DFT results

Rh5 Ti1 Y4 (P4/mmm, No. 123) / DFT (r2SCAN) / average QTAIM charge of Y 1.60 e / average QTAIM charge of Ti 1.49 e / average QTAIM charge of Rh -1.57 e
MnCoP2 (Pmc21) / DFT (r2SCAN) / average QTAIM charge of Mn 0.68 e / average QTAIM charge of Co 0.23 e / average QTAIM charge of P -0.46 e